When WCo2Ir [Ama2] is calculated with r2SCAN, the EFG Vzz (W) is 12.1 ×10²¹ V/m² and the ηQ(W) is 0.08.
When ordered Sr0.25Ca0.75O [Pm-3m] is calculated with r²SCAN shifted to the HSE06 gap, the static refractive index n(0) is 1.82, the electronic contribution to the dielectric constant is 3.31, the 589 nm refractive index is 1.85, the V-number is 41, the direct absorption onset at α = 1 μm⁻¹ is 5.10 eV and the theoretical absorption onset energy minus bandgap is 0.08 eV.
We ran r²SCAN+rVV10 on diindium pentatelluride(I) and found that its indium 5s occupation number per atom is 1.1, its occupied In 5s band centre relative to the VBM is -5.80 eV, its indium 5p occupation number per atom is 1.7, its tellurium 5s occupation number per atom is 1.8, its occupied Te 5s band centre relative to the VBM is -10.74 eV and its tellurium 5p occupation number per atom is 4.2.
When CaCoF5 [C2/m] is calculated with r²SCAN+U, the maximum integrated spin magnetization within an atomic sphere is 3.11 Bohr magnetons.
When Pd5Au [C2/m] is calculated with r2SCAN, the N(EF) is 1.21 per eV per atom.
When YPt8P2 [C2/m] is calculated with r2SCAN, the bulk modulus B0 is 197 GPa.
We ran HSE06 on Rb3La2ErSe6 [C2/m] (remark: 4f levels left out) and found that its theoretical electronic band gap is 2.91 eV.
We ran r2SCAN on La2MgAl [P4/mmm] and found that its N(EF) is 0.89 per eV per atom.